First-principles data

crystal & space group & system & functional & remark & CBM effective mass [m_e] \\
\hline
sulfur diiodide & P4₂/mnm, no. 136 & - & rev-vdW-DF2 & - & 0.38 \\
LaLuAl₂O₆ & I4̄2m, no. 121 & +2% uniaxial deformation along [110] & r2SCAN+rVV10 & - & 0.72 \\
YGaAl4N6 & Cm & -0.5% biaxial strain in the (001) plane & GGA-PBE & - & 0.29 \\
Al₂GaP₂As & P3m1, no. 156 & (101̄0) in-plane biaxial strain of -3% & GGA-PBE & - & 0.35 \\
YGaN₂ & I4₁/amd, no. 141 & - & WC & - & 0.42 \\
GaAl₂As₃ & Imm2, no. 44 & -3.6% uniaxial deformation along [100] & GGA-PBEsol & doubtful & 0.33 \\
LiLaTi₂O₆ & I4̄2m, no. 121 & P = 1.5 GPa & RPBE & doubtful & 0.75 \\
LuSi₂NbO₈ & I4̄m2, no. 119 & (100) in-plane biaxial strain of +2.4% & GGA-PBEsol & - & 2.01 \\